DFT results

Task: estimate the r²SCAN+rVV10 result for the point defect Au_Ni in Ag1 Ni1 Ti1 [No. 107] (1 of 9 replaced).
Answer: substitution energy 0.02 eV

Task: estimate the LDA result for La substituting for Ca in CaYNi2As2 [P-3m1] (1 in 4) (remark: doubtful: it includes the strain energy of another functional's geometry).
Answer: substitution energy -0.61 eV

Q: What does GGA-PBEsol give for the point defect In_Al (site 3 of 4) in Al7 Ti3 [No. 2] (1 of 21 replaced)?
A: The substitution energy is 0.66 eV.

Q: What does HSE06 give for Be substituting for Sn in IrSn [P-3m1] (1 in 18)?
A: The substitution energy is 1.16 eV.